Compound	Symmetry	System	Method	Remark	Result
PbAl$_2$	Fm$\bar{3}$m	-	r2SCAN+D3(BJ)	doubtful	density of states within about 0.2 eV of the Fermi level 0.237 states/eV per atom
WMo3S8	P-6m2	+1% biaxial strain in the (0001) plane	PET-OMat-S+D3(BJ) (machine-learned potential)	-	energy relative to the unstrained cell 2.867 meV/atom; mean in-plane stress, positive in tension 2.580 GPa